Compound; Space group; System; Method; Remark; Result
Ba2ZrS4; I4/mmm; +0.5% biaxial strain in the (001) plane; DFT (LDA); -; "energy relative to the unstrained structure 0.639 meV/atom; half-trace of the in-plane stress tensor (compression negative) 0.748 GPa"
RuCo2NiSi8; R3m; +2% biaxial strain parallel to (10-10), zero out-of-plane strain; PET-OMat-S (machine-learned potential); -; "energy relative to the unstrained structure 10.35 meV/atom; half-trace of the in-plane stress tensor (compression negative) 6.102 GPa"
Si3C2Ge; I-4m2; -3% biaxial strain parallel to (001); DFT-PBEsol; doubtful; energy relative to the unstrained structure 21.07 meV/atom
ReO3-type tungsten trioxide; -; +1% biaxial strain parallel to (001), zero out-of-plane strain; DFT-PBE; -; "energy relative to the unstrained structure 4.835 meV/atom; half-trace of the in-plane stress tensor (compression negative) 6.191 GPa"
MnFe7; P2/m; +3% biaxial strain in the (001) plane, other dimensions held; PET-OMat-S (machine-learned potential); -; "energy relative to the unstrained structure 21.63 meV/atom; half-trace of the in-plane stress tensor (compression negative) 9.813 GPa"
BiSb3Se4Te2; -; atomically thin sheet, biaxial strain ε_∥ = +0.8%; PET-MAD-S 1.6 (machine-learned potential); -; "energy relative to the unstrained structure 0.858 meV/atom; avg. in-plane σ_2D (tension > 0) 0.558 N/m"
Al4AsSb3; R3m; +1% biaxial strain parallel to (0001); PET-OMat-S+D3(BJ) (machine-learned potential); -; "energy relative to the unstrained structure 2.102 meV/atom; half-trace of the in-plane stress tensor (compression negative) 1.188 GPa"
rutile SnO2; P42/mnm; +2.4% biaxial strain in the (001) plane; DFT-PBEsol; -; "energy relative to the unstrained structure 11.24 meV/atom; half-trace of the in-plane stress tensor (compression negative) 6.271 GPa"